First-principles data

## CsClF<sub>6</sub> (space group R-3m)
DFT-HSE06 results
absorption edge at α = 10 μm⁻¹: 4.604 eV
reflectance at 589 nm: 6.420 %
n(589 nm): 1.679
optical constant k at λ = 589 nm: 0.000

## beta-moly disilicide (space group P6<sub>4</sub>22)
DFT-PBEsol results
absorption edge at α = 10 μm⁻¹: 1.235 eV
reflectance at 589 nm: 52.63 %
n(589 nm): 4.713
optical constant k at λ = 589 nm: 2.676
n(193 nm): 2.123
optical constant k at λ = 193 nm: 3.565
experimental value: MoSi2 (C11b, I4/mmm): refractive index = 2.991 (single crystal, at 400 nm, along c, ellipsometry)

## Na<sub>2</sub>YAsO<sub>4</sub> (space group P2/m)
DFT-PBEsol results
absorption edge at α = 10 μm⁻¹: 3.450 eV
reflectance at 589 nm: 19.19 %
n(589 nm): 2.557
optical constant k at λ = 589 nm: 0.068
n(193 nm): 2.102
optical constant k at λ = 193 nm: 1.751

## RbCuSe (space group P6<sub>3</sub>/mmc)
HSE12 results
absorption edge at α = 10 μm⁻¹: 2.738 eV
reflectance at 589 nm: 18.03 %
n(589 nm): 2.430
optical constant k at λ = 589 nm: 0.305
n(193 nm): 1.869
optical constant k at λ = 193 nm: 0.879

## YAlO<sub>2</sub>S (space group P4mm), -2.4% (001) biaxial strain
DFT-HSE06 results
absorption edge at α = 10 μm⁻¹: 5.514 eV
reflectance at 589 nm: 12.18 %
n(589 nm): 2.072
optical constant k at λ = 589 nm: 0.000
n(193 nm): 2.800
optical constant k at λ = 193 nm: 0.415

## YScCu<sub>2</sub>Te<sub>4</sub> (space group P2/m)
DFT-r2SCAN results
absorption edge at α = 10 μm⁻¹: 1.476 eV
reflectance at 589 nm: 38.47 %
n(589 nm): 3.517
optical constant k at λ = 589 nm: 1.569
n(193 nm): 1.808
optical constant k at λ = 193 nm: 1.928

## Cd<sub>5</sub>ZnSSe<sub>5</sub> (space group P3m1)
DFT-PBEsol results
absorption edge at α = 10 μm⁻¹: 2.488 eV
reflectance at 589 nm: 24.31 %
n(589 nm): 2.896
optical constant k at λ = 589 nm: 0.354
n(193 nm): 1.958
optical constant k at λ = 193 nm: 2.024

## AgYF<sub>4</sub> (space group P4/mmm), lattice parameters set to AgSbF<sub>4</sub> values
RS-DDH results
absorption edge at α = 10 μm⁻¹: 9.559 eV
reflectance at 589 nm: 3.730 %
n(589 nm): 1.479
optical constant k at λ = 589 nm: 0.000
n(193 nm): 1.562
optical constant k at λ = 193 nm: 0.000

## ZrRuFeGe (space group F-43m)
PBE0 results
absorption edge at α = 10 μm⁻¹: 2.275 eV
reflectance at 589 nm: 45.45 %
n(589 nm): 5.128
optical constant k at λ = 589 nm: 0.222
n(193 nm): 2.522
optical constant k at λ = 193 nm: 3.267

## MgZnGa<sub>2</sub>Al<sub>2</sub>O<sub>8</sub> (space group Imm2), -1% (001) biaxial strain
mTASK results
absorption edge at α = 10 μm⁻¹: 6.693 eV
reflectance at 589 nm: 6.248 %
n(589 nm): 1.667
optical constant k at λ = 589 nm: 0.000
n(193 nm): 1.876
optical constant k at λ = 193 nm: 0.121

## Mg2Ta2O7 (space group C2/m), -1.5% uniaxial strain along [100]
DFT-r2SCAN results
absorption edge at α = 10 μm⁻¹: 5.076 eV
reflectance at 589 nm: 10.17 %
n(589 nm): 1.936
optical constant k at λ = 589 nm: 0.000
n(193 nm): 2.261
optical constant k at λ = 193 nm: 0.527

## Ga8N2AsP3Sb2 (space group C2)
DFT-HSE06 results
absorption edge at α = 10 μm⁻¹: 2.509 eV
reflectance at 589 nm: 34.11 %
n(589 nm): 3.801
optical constant k at λ = 589 nm: 0.160
n(193 nm): 1.903
optical constant k at λ = 193 nm: 2.554